First-principles data

| Compound | Symmetry | System | Method | Remark | Result |
|---|---|---|---|---|---|
| B4C | Cm, #8 | Cr_i defect | r²SCAN with HSE06 band edges | a lower state may be missing | zero-phonon transition energy for electron capture by the q = +1 defect 2.11 eV; E_rel (e⁻ capture at q = +1) 0.17 eV; mean energy of the phonons coupled to electron capture by a center of charge +1 83 meV; lower-bound Huang-Rhys factor for capture of an electron by the defect with charge +1 2.0; classical nonradiative multiphonon (NMP) barrier for electron capture in charge state +1 5.67 eV; photoluminescence linewidth at 300 K for recombination of a conduction-band electron with the defect in charge state +1 0.29 eV |
| B(CH3)3 + SiH4 → CH3B(CH3)SiH3 + CH4 (silylation, gas phase) | - | - | PW6B95-D3(BJ)//ωB97X-D3(BJ) | not checked against measurements | activation enthalpy ΔH‡ at 298 K for the singlet pathway from isolated reactants 119.8 kJ mol⁻¹ |
| surface reaction Al(N(CH3)2)F(ads) → AlF(ads) + N(CH3)2(ads) on NiAl(110) with Al/Ni termination | - | - | rev-vdW-DF2 | this method missed its lab check | activation barrier relative to the adsorbed reactant 1.06 eV |
| hexafluoroacetylacetone (enol) adsorbed on β-Si3N4(0001) with 6.0 NH2 and 6.0 NH per nm² | - | coverage 0.67 per nm², reacted: split into C5HO2F6 (unbound) and H (on N), 1 O-H bond opened | RPBE-D3//r²SCAN+rVV10 | not checked against measurements; other products may be lower | energy of reactive adsorption from the gas phase, negative for exothermic adsorption -1.27 eV |
| TiHNCl_ad → TiHCl_ad + N_ad on TiN(100) (mixed N and Ti termination) | - | - | RPBE//rev-vdW-DF2 | this method puts whole depositions too far uphill | energy of reaction with all species adsorbed separately 2.96 eV |
| bare W(110) | - | reaction MoO2Cl2 → MoO2Cl* + Cl* at a full inhibitor layer of acetylacetone (enol) (bound by Hacac → C5H7O2* + ½ H2; 2.7 per nm²), 1.48 nm² cell | r²SCAN+rVV10 | not checked against measurements; the top may be a constrained point on the way into the layer | energy of the transition state with respect to the separated reactants 0.02 eV |
| a-InZnO (In:Zn = 2:1) | - | In atom (bonded to 6 O; 3.16 Å from the defect) at interstitial H (charge -1; as H on metal; nearest metals Zn at 1.7 Å, In at 1.8 Å, Zn at 3.0 Å, In at 3.2 Å and In at 3.3 Å) | LAK on r²SCAN geometries | such values missed their lab check, which had only other elements; a learned potential made the glass; usually not the lowest form at this charge; the sign means little, as η is near 1 | quadrupole coupling constant C_Q of ¹¹⁵In 172 MHz |
| solid phase of Au(PF3)Cl | - | molecular crystal, space group Pnma, 4 formula units per primitive cell | r²SCAN+rVV10//rev-vdW-DF2 | the same calculation in rev-vdW-DF2 missed its lab check on differences between like compounds | energy of sublimation in the static-lattice approximation 98.3 kJ mol⁻¹; heat of sublimation at 298 K 93.5 kJ mol⁻¹ |